Computed values

Compound; Symmetry; System; Method; Remark; Result; measured
hafnium titanium sulfide Hf₂TiS₆; P3̄m1, #164; +0.8% isotropic strain within the (0001) plane; PBE+D3(BJ); doubtful: the gap is so narrow that the bands may be inverted; directional harmonic mean hole mass ⟨1/mh*⟩⁻¹ 0.590 m_e; -
Pb4NF4Cl; Cm; -; rVV10; -; directional harmonic mean hole mass ⟨1/mh*⟩⁻¹ 3.298 m_e; -
Mg₂GeZnO₄; Amm2, #38; -; DFT-PBEsol; -; directional harmonic mean hole mass ⟨1/mh*⟩⁻¹ 2.179 m_e; -
WMoSSe3; P3m1; +4.5% shear strain between [1-100] and [11-20]; DFT-PBE; -; directional harmonic mean hole mass ⟨1/mh*⟩⁻¹ 0.911 m_e; -
CsRbCd2F6; Fm-3m; -2% uniaxial strain along [111]; mBJ; doubtful; directional harmonic mean hole mass ⟨1/mh*⟩⁻¹ 1.237 m_e; -
TiSO₅; Pnma, #62; -1.6% isotropic strain within the (001) plane; DFT-PBEsol; doubtful; directional harmonic mean hole mass ⟨1/mh*⟩⁻¹ 1.416 m_e; -
Mg4InNbO8; I-4; -; DFT-PBE; doubtful; directional harmonic mean hole mass ⟨1/mh*⟩⁻¹ 3.735 m_e; -
Mo2SSe3; -; sheet, -1.6% biaxial strain in its plane; GLLB-SC; -; directional harmonic mean hole mass ⟨1/mh*⟩⁻¹ 0.639 m_e; -
lanthanum lutetium aluminum oxide LaLuAl₂O₆; P4/mmm, #123; -; DFT-PBEsol; -; directional harmonic mean hole mass ⟨1/mh*⟩⁻¹ 1.348 m_e; -
hafnium titanium oxide HfTi₃O₈; C2/m, #12; -3% uniaxial deformation along [010]; GFN1-xTB (tight binding); -; "directional harmonic mean hole mass ⟨1/mh*⟩⁻¹ 0.851 m_e; E_strained − E_unstrained 8.153 meV/atom; axial stress under uniaxial loading (tensile positive) -9.376 GPa"; -
Al₄TeSe₂S; -; two-dimensional (2D) nanosheet; DFT (LDA); -; directional harmonic mean hole mass ⟨1/mh*⟩⁻¹ 0.245 m_e; -
Mg3Zn2O5; R-3m; -; PBE+U; -; directional harmonic mean hole mass ⟨1/mh*⟩⁻¹ 1.327 m_e; -
AsI₃; R3̄, #148; -; rev-vdW-DF2; -; directional harmonic mean hole mass ⟨1/mh*⟩⁻¹ 0.952 m_e; -
19H-SiC; P3m1, #156; +2.25% isotropic strain within the (112̄0) plane; DFT (r2SCAN); -; "directional harmonic mean hole mass ⟨1/mh*⟩⁻¹ 0.668 m_e; mean biaxial stress (tension positive) 12.16 GPa"; unstrained SiC (6H, P63mc): hole mass 1 m_e (single overall value)
Hf3ZrO8; Amm2; -; LDA (VWN); -; directional harmonic mean hole mass ⟨1/mh*⟩⁻¹ 1.197 m_e; -
indium gallium zinc oxide InGaZnO₄; R3m, #160; +0.8% isotropic strain within the (0001) plane; DFT-PBE; doubtful; directional harmonic mean hole mass ⟨1/mh*⟩⁻¹ 0.996 m_e; -
ZrPCl; P4̄m2, #115; -; DFT (LDA); -; directional harmonic mean hole mass ⟨1/mh*⟩⁻¹ 0.954 m_e; -
KBiTi2O6; Fm-3m; at 6 GPa; revPBE; doubtful; directional harmonic mean hole mass ⟨1/mh*⟩⁻¹ 1.361 m_e; -
TaVO5; P21/m; -0.5% uniaxial strain along [100]; DFT-PBE; -; directional harmonic mean hole mass ⟨1/mh*⟩⁻¹ 2.482 m_e; -
TiSiO₄; P6̄m2, #187; +1% uniaxial deformation along [11̄00]; DFT (LDA); doubtful; directional harmonic mean hole mass ⟨1/mh*⟩⁻¹ 1.690 m_e; -
tungsten selenide WSe₃; P4/ncc, #130; -; DFT-PBEsol; -; directional harmonic mean hole mass ⟨1/mh*⟩⁻¹ 0.669 m_e; -
SnGeSi₂O₈; Immm, #71; +1.5% [001]/[100] shear strain; DFT-PBE; -; "directional harmonic mean hole mass ⟨1/mh*⟩⁻¹ 1.480 m_e; E_strained − E_unstrained 0.638 meV/atom; stress in shear 1.390 GPa"; -
scandium tantalum vanadium oxide Sc₂TaVO₈; I4̄, #82; -3% isotropic strain within the (001) plane; DFT-PBEsol; doubtful; directional harmonic mean hole mass ⟨1/mh*⟩⁻¹ 2.001 m_e; -
HfZr₂SiO₈; C222, #21; -; mBJ; doubtful; directional harmonic mean hole mass ⟨1/mh*⟩⁻¹ 3.528 m_e; -